Simulation summary

1. theta-Al2O3, substitutional hafnium on the aluminum site (Hf_Al), charge 0, spin 1/2, on the Al site with 6 O at a mean 1.93 Å, about Cs symmetry, nucleus: Al with 6 O at 1.81 to 1.99 Å, 3.05 Å from the atom with the most spin, mean of 2 alike: DD-PBE0 on HSE06 geometries (remark: the isotropic part lacks core polarization) isotropic ²⁷Al hyperfine coupling a 61.1 MHz, axial ²⁷Al hyperfine coupling b (A∥ = a + 2b) 1.74 MHz
2. wurtzite AlN, substitutional silver on the aluminum site (Ag_Al), charge 0, spin 1, about C1 symmetry, nucleus: Al with 4 N at 1.88 to 1.90 Å, 4.59 Å from the atom with the most spin: DD-PBE0 on HSE06 geometries (remark: the isotropic part lacks core polarization) isotropic ²⁷Al hyperfine coupling a -7.37 MHz, axial ²⁷Al hyperfine coupling b (A∥ = a + 2b) 0.35 MHz
3. m-HfO2, tungsten–aluminum complex (W_Hf–Al_Hf), charge -1, spin 1, about C1 symmetry, nucleus: Al with 6 O at 1.85 to 2.12 Å, part of the defect, 3.35 Å from the atom with the most spin: HSE (remark: the isotropic part lacks core polarization) isotropic ²⁷Al hyperfine coupling a 18.5 MHz, axial ²⁷Al hyperfine coupling b (A∥ = a + 2b) 0.92 MHz